Simulation summary

- surface reaction H2O_ads → OH_ads + H_ads on Ru(0001) with 5.9 × 10¹⁴ cm⁻² of preadsorbed C2H5, lateral cell area: 1.02 nm²: RPBE//rev-vdW-DF2 (remark: it binds differently on the clean surface) energy of the transition state less that on the clean surface, both relative to the gas 0.40 eV
- Langmuir–Hinshelwood step MoO2I2* + Al* → MoO2I* + AlI* on the (110) surface of Mo precovered with 14.3 Al per nm², lateral cell area: 1.12 nm²: RPBE//rev-vdW-DF2 (remark: only an estimate, as no saddle converged) energy of the transition state less that on the clean surface, both relative to the gas 1.83 eV
- reaction IrCp(CO)2* → IrCp(CO)* + CO* on Ir(111) precovered with 5.0 O per nm², lateral cell area: 1.61 nm²: RPBE//rev-vdW-DF2 (remark: it binds differently on the clean surface) energy of the transition state less that on the clean surface, both relative to the gas 1.54 eV
- surface step Si2H6* + I* → SiH3SiH2* + HI* on the Si-terminated NbSi2(10-12) surface carrying 5.2 preadsorbed I per nm², lateral cell area: 1.53 nm²: rev-vdW-DF2 (remark: this method missed its lab check on clean surfaces' barriers; the barrier may be too high, as the path starts above the reactants' lowest state; the layer rearranges into a higher form than its reference, and a lower one may exist; it binds differently on the clean surface; the clean surface's value is doubtful) energy of the transition state less that on the clean surface, both relative to the gas 2.69 eV
- SiH3N(CH3)2* → SiH2N(CH3)2* + H* on Ru/Si-terminated CsCl-type RuSi(110) with 12.3 F/nm² preadsorbed, lateral cell area: 0.97 nm²: rev-vdW-DF2 (remark: this method missed its lab check on clean surfaces' barriers; the layer has a lower arrangement that the search missed; the surface itself rearranges; counts from the reactant's rearranged layer; may include a further rebuilding of the surface) energy of the transition state less that on the clean surface, both relative to the gas 1.00 eV
- the reaction CH3CH(CH3)OH* → CH3CH(CH2)OH* + H* on Rh(111) precovered with 3.0 CH2CHCH2 per nm², 1.01 nm² cell: rev-vdW-DF2 (remark: this method missed its lab check on clean surfaces' barriers; it binds differently on the clean surface) energy of the transition state less that on the clean surface, both relative to the gas 0.34 eV
- SiHCl3* → SiCl3* + H* (MnP-type RhSi(011), b < a < c, Si-terminated, precovered with 12.6 Si nm⁻²), lateral cell area: 1.58 nm²: RPBE//rev-vdW-DF2 (remark: the search may have missed a lower arrangement of the layer; it binds differently on the clean surface) energy of the transition state less that on the clean surface, both relative to the gas 0.37 eV
- reaction AlCl3* → AlCl2* + Cl* on Al-terminated θ-CuAl2(001) precovered with 2.2 acac per nm², 1.83 nm² cell, acac: acetylacetonate: optB88-vdW//rev-vdW-DF2 (remark: the same calculation in rev-vdW-DF2 missed its lab check on clean surfaces' barriers; the saddle has no imaginary mode on a rigid slab; the surface itself rearranges; counts from the reactant's rearranged layer; the top may be too high, as its layer is in a higher form than the reactant's; the clean surface's cell may differ in width) energy of the transition state less that on the clean surface, both relative to the gas 0.11 eV